harmonic transition-state theory on RPBE//rev-vdW-DF2 predicts that the reaction Ti(N(CH3)2)(NH2)* → Ti(N(CH3)2)(NH)* + H* on N/Ti-terminated TiN(100) (remark: the barrier may be too low, as DFT didn't follow the whole path) has a log10 of the forward rate constant in s⁻¹ at 200 °C of 5.3, a log10 of the forward rate constant in s⁻¹ at 300 °C of 6.6, a log10 of the forward rate constant in s⁻¹ at 400 °C of 7.6 and a log10 of the reverse reaction rate per site in s⁻¹ at unit coverages and 300 °C of 10.7. r2SCAN gives an O atom (bonded to 3 In and 1 Zn; 3.90 Å from the defect) at interstitial H (charge -1; as a hydroxyl; nearest metals In at 2.4 Å, In at 2.7 Å, In at 2.7 Å, In at 2.7 Å and In at 2.8 Å) in amorphous ternary oxide containing indium and zinc in a mole ratio of 5 to 1 (remark: not checked against measurements; a learned potential made the glass; it may ionize in a larger cell; metals trap two of the electrons, and in HSE06 such forms are almost never as stable as charge +1; without the cell's charged background, about 0.2 eV higher per unit of positive charge; with the core hole its sign may differ) an O 1s binding energy shift in the initial-state approximation, relative to the O mean in the pristine film of 0.26 eV and an initial-state contribution to the O 1s binding energy shift, referenced to the same atom with no defect present of 0.21 eV.